We ran AM05 on MoNb2Si2 in P4/mbm and found that its formation energy is -0.65 eV per atom.